Calculated properties

| crystal | space group | functional | result |
|---|---|---|---|
| Y5Se4S | I4/mmm | DFT (r2SCAN) | mean atoms-in-molecules (AIM) basin volume for Y 16.1 Å³; mean atoms-in-molecules (AIM) basin volume for Se 31.2 Å³; mean atoms-in-molecules (AIM) basin volume for S 28.5 Å³ |
| GaBa2AsN | P21/m | r²SCAN+rVV10 | density of states at the Fermi energy 0.38 per eV per atom |
| NbTiSr2O6 | C2/m | r²SCAN+U | average QTAIM charge of Sr 1.63 e; average QTAIM charge of Ti 2.24 e; average QTAIM charge of Nb 2.65 e; average QTAIM charge of O -1.36 e |
| VMgBO4 | Cmcm | r²SCAN+U | Pugh's ratio B/G 2.43; longitudinal sound velocity v_L 9.06 km/s; speed of sound (transverse waves) 4.67 km/s; v_m 5.23 km/s; Debye characteristic temperature 750 K; minimum lattice thermal conductivity 2.4 W m-1 K-1 |
| AgNaCsH3 | P21/m | DFT (r2SCAN) | DOS effective mass m_d* of the conduction band 0.72 m_0; conduction-band effective DOS at 300 K 1.5e+19 cm⁻³; energy distance from the lowest conduction band to the next 0.36 eV; valence-band hole effective mass 2.9 m_0; valence band DOS mass 6.9 m_0; N_V (300 K) 4.6e+20 cm⁻³ |
| Mn4Na3Te6 | C2/m | r²SCAN+rVV10 | cell volume per atom 29.3 Å^3/atom |
| Al3AuSc3Si2 | P-62m | DFT (r2SCAN) | Fermi-level DOS including spin-orbit effects 0.54 per eV per atom |
| Al5Ga3La2 | P-4m2 | DFT (r2SCAN) | real part of the relative permittivity at 633 nm -6.2; optical dielectric constant (imaginary part, 633 nm) 26 |